Calculated properties

KP3Zn4 [R-3m, No. 166] (temperature: 300, doping: 20) was studied in r2SCAN's bands with HSE06's correction to the gap (without spin-orbit coupling), where its theoretical band gap of the bands used, negative for an overlap equals 1.19 eV.